F-modified Mo(100) (7.6 F nm⁻² added to the bare surface), recoil ejection of F from the surface, momentum imparted along the outward normal to F lying 0.01 Å below the uppermost atom and held to the surface by 2 F-Mo bonds, 0.79 nm² surface cell at 0 K; r²SCAN molecular dynamics (remark: this method missed its lab check on differences between elements' cohesive energies; the fragment may still share charge with the slab where its flight was stopped; from the kinematics of one elastic head-on hit from behind, so not a sputtering threshold); minimum He ion energy to give the threshold recoil: 10.1 eV; minimum Ne ion energy to give the threshold recoil: 5.82 eV; minimum Ar ion energy to give the threshold recoil: 6.65 eV; minimum Kr ion energy to give the threshold recoil: 9.64 eV; minimum Xe ion energy to give the threshold recoil: 13.2 eV; minimum electron energy to give the threshold recoil: 48.1 keV
p(2×2)-reconstructed Si(100) slab (initially adsorbate-free, tilted dimers) with HF added at an areal density of 6.8 nm⁻², recoil ejection of F from the surface, outermost F atom with 1 F-Si bond to the surface, recoil along the outward surface normal, 1.18 nm² cell, 0 K; r²SCAN molecular dynamics (remark: this method missed its lab check on differences between elements' cohesive energies; from the kinematics of one elastic head-on hit from behind, so not a sputtering threshold); minimum He ion energy to give the threshold recoil: 12.3 eV; minimum Ne ion energy to give the threshold recoil: 7.09 eV; minimum Ar ion energy to give the threshold recoil: 8.11 eV; minimum Kr ion energy to give the threshold recoil: 11.8 eV; minimum Xe ion energy to give the threshold recoil: 16.0 eV; minimum electron energy to give the threshold recoil: 58.1 keV
O-modified Al(110) (1.1 O nm⁻² added to the bare surface), recoil ejection of Al from the surface, Al kicked along the outward surface normal, bonded to the surface by 6 Al-Al and 1 Al-O bonds, 0.43 Å beneath the topmost atom, 0.90 nm² supercell, T = 0 K; r²SCAN molecular dynamics (remark: this method missed its lab check on differences between elements' cohesive energies; from the kinematics of one elastic head-on hit from behind, so not a sputtering threshold); minimum He ion energy to give the threshold recoil: 11.9 eV; minimum Ne ion energy to give the threshold recoil: 5.49 eV; minimum Ar ion energy to give the threshold recoil: 5.58 eV; minimum Kr ion energy to give the threshold recoil: 7.29 eV; minimum Xe ion energy to give the threshold recoil: 9.50 eV; minimum electron energy to give the threshold recoil: 62.3 keV
O-modified Cu(111) (9.1 O nm⁻² added to the bare surface), recoil ejection of O from the surface, momentum imparted along the outward normal to O lying 1.45 Å below the uppermost atom and held to the surface by 4 O-Cu bonds, 0.66 nm² surface cell at 0 K; r²SCAN molecular dynamics (remark: this method missed its lab check on differences between elements' cohesive energies; from the kinematics of one elastic head-on hit from behind, so not a sputtering threshold); minimum He ion energy to give the threshold recoil: 11.1 eV; minimum Ne ion energy to give the threshold recoil: 7.22 eV; minimum Ar ion energy to give the threshold recoil: 8.72 eV; minimum Kr ion energy to give the threshold recoil: 13.2 eV; minimum Xe ion energy to give the threshold recoil: 18.4 eV; minimum electron energy to give the threshold recoil: 49.5 keV